Task: estimate the B3LYP-D4/C-PCM result for the first intermediate in the aqueous cleavage of the Si-O bond of Si(OH)3-OSiH3 (a cluster model of SiO2) by H3PO4 (3 further explicit waters, etchant at 1 mol/L, associative path; at this point: adduct).
Answer: Si–O_LG distance (LG: leaving group) 1.710 Å

Q: What does DFT-r2SCAN give for interstitial platinum in Pt2Al3 (P-3m1) (remark: this method missed its lab check on diffusion in compounds; a lower path may exist)?
A: The activation energy for migration along [001] is 3.29 eV and the defect formation energy plus migration barrier along the c axis, stoichiometric crystal at 300 °C is 4.78 eV.

Task: estimate the DFT (LDA) result for Ga–Sc co-doped polar o-phase Hf0.5Zr0.5O2 (Pca2_1) with Ga on 6.25% and Sc on 6.25% of cation sites, compensated by vacancies on 3.12% of O sites (stress-free, one quasi-random Hf14Zr14Ga2Sc2O62 cell, uniform polarization reversal with the polar and spacer layers swapping roles) (remark: not checked against measurements; a more distorted form of the stress-free polar phase is lower).
Answer: polarization reversal barrier 48.1 meV per formula unit, E_reversed − E_initial (dopants fixed in place) 39.0 meV per formula unit and spontaneous polarisation along c, taken as half the switched charge 45.2 μC cm⁻²

Task: estimate the DD-r²SCAN result for a single vacancy in diamond cubic silicon (Fd-3m) (net spin 1 μB at charge -1 and 0 μB at charge -2) (remark: the spin is unsure; a lower electronic state was found; other motions may carry the capture; the carrier moves to other atoms on the way, and a lower barrier may exist; one vibration describes it poorly; such barriers missed their lab check, and real ones can be far lower).
Answer: Marcus barrier for hole capture in charge state -2 0.34 eV

Task: estimate the ωB97M-V//ωB97X-D3(BJ) result for gaseous ZrCl3(py) (name: trichloro(pyridine)zirconium) (remark: not checked against measurements).
Answer: adiabatic ionization energy 5.74 eV

Task: estimate the r²SCAN+rVV10 result for MoCl5 adsorbed on a full inhibitor layer of trimethoxy(phenyl)silane (bound by SiPh(OMe)3 → SiC9H13O3* + ½ H2; 1.3 per nm²), less one molecule per cell, on bare W(110) surface (1.48 nm² cell).
Answer: minimum interatomic distance between Cl of the adsorbed molecule and W of the substrate surface 2.43 Å, minimum interatomic distance between Mo of the adsorbed molecule and W of the substrate surface 2.61 Å, precursor Mo height above the top non-hydrogen atom of the undisturbed layer -3.1 Å and net charge of the adsorbed molecule by Bader charge analysis -1.82 e

Q: What does non-spin-polarized r²SCAN+rVV10//rev-vdW-DF2 in VASP give for the reaction SiHI* → SiI* + H* on C54-TiSi2(111) (remark: the same calculation in rev-vdW-DF2 missed its lab check; these minima needn't be the lowest)?
A: The intrinsic forward barrier from the minimum immediately before the transition state is 0.094 eV and the reverse barrier from the local minimum just after the transition state is 0.245 eV.

Q: What does HSE06+rVV10 on r²SCAN+rVV10 geometries give for single Ti atom on freestanding h-BN monolayer with a 21.8° tilt grain boundary of pentagon-heptagon (5-7) pairs containing B-B bonds (remark: the same calculation in r2SCAN+rVV10 missed its lab check)?
A: The E_ads at the most favorable site, referenced to the isolated atom, positive for binding is 1.25 eV, the relative energy of the permeation transition state (reference: isolated atom) is 1.31 eV, the energy relative to an adatom on the pristine sheet at its deepest site is -0.55 eV and the transition-state energy for passing through the sheet, relative to an adatom on the pristine sheet is 2.00 eV.

Q: What does DFT-HSE06 give for a sulfur-on-nitrogen substitution in Si2CN4 (silicon carbodiimide nitride) (Aea2) (on the 8b site with 1 C neighbours at a mean 1.21 Å) (remark: the host's gap may be too narrow; this method missed its lab check)?
A: The (+1/0) defect level above the top of the valence band is 2.67 eV, the (+1/0) defect level below the bottom of the conduction band is 3.14 eV, the (0/−1) defect level above the top of the valence band is 3.71 eV and the (0/−1) defect level below the bottom of the conduction band is 2.10 eV.

Task: estimate the PBEsol on rescaled r²SCAN geometries (VASP) result for Ca substituting for Ga at the (110) antiphase boundary in GaAs (gallium arsenide) (F-43m) (after sliding sideways from the ideal structure, charge -1) (remark: not checked against measurements; the reference site may not be converged).
Answer: E_seg at the site nearest the fault plane, negative for binding 0.764 eV and E_seg at the most stable site near the fault, negative for binding -0.241 eV

Task: estimate the r²SCAN+rVV10 result for Sc-substituted wurtzite GaN (16.7% cation-site substitution) ((0001) film at +3% biaxial strain, one quasi-random Ga40Sc8N48 cell, single domain) (remark: this method missed its lab check).
Answer: d33,f along the film normal 7.70 pm/V

Q: What does CCSD(T)//ωB97X-D3(BJ) give for the gas-phase dissociative electron attachment e⁻ + GaCl2(AsH3) → GaCl(AsH3) + Cl⁻ (remark: not checked against measurements)?
A: The thermochemical reaction threshold ΔE(0 K) is -1.32 eV.